Computed values

- the reaction Mo(PhEt)* + O* → Mo(cyclo[C(CHCH3)CHCHCHCHCH])* + OH* on Mo(321), PhEt: ethylbenzene: harmonic transition-state theory on rev-vdW-DF2 (remark: this method missed its lab check on barriers) log10 of the forward rate constant in s⁻¹ (200 °C, per site at unit coverages) -4.0, log10 of the forward rate constant in s⁻¹ (300 °C, per site at unit coverages) -1.0, log10 of the forward rate constant in s⁻¹ (400 °C, per site at unit coverages) 1.1, log10 of the backward rate constant in s⁻¹ (300 °C, per site at unit coverages) 1.0
- the reaction RuCl2(CO)* → RuCl2* + CO* on Ru(0001): harmonic transition-state theory on optB88-vdW//rev-vdW-DF2 (remark: the same calculation in rev-vdW-DF2 missed its lab check on barriers) log10 of the forward rate constant in s⁻¹ (200 °C) 11.7, log10 of the forward rate constant in s⁻¹ (300 °C) 11.9, log10 of the forward rate constant in s⁻¹ (400 °C) 12.1, log10 of the backward rate constant in s⁻¹ (300 °C, per site at unit coverages) 7.6
- NiI2* -> NiI* + I* on δ-Ni2Si(100) with Ni termination, in the b < a < c setting: harmonic transition-state theory on rev-vdW-DF2 (remark: this method missed its lab check on barriers; no saddle, as the path falls straight to the products) log10 of the forward rate constant in s⁻¹ (200 °C) 13.0, log10 of the forward rate constant in s⁻¹ (300 °C) 13.1, log10 of the forward rate constant in s⁻¹ (400 °C) 13.0, log10 of the backward rate constant in s⁻¹ (300 °C, per site at unit coverages) 10.5
- reaction Ti(CH3CH(CH3)O)2N* → Ti(CH3CH(CH3)O)2* + N* on N/Ti-terminated TiN(100): harmonic transition-state theory on RPBE//rev-vdW-DF2 log10 of the forward rate constant in s⁻¹ (200 °C) -16.9, log10 of the forward rate constant in s⁻¹ (300 °C) -11.7, log10 of the forward rate constant in s⁻¹ (400 °C) -8.0, log10 of the backward rate constant in s⁻¹ (300 °C, per site at unit coverages) 11.4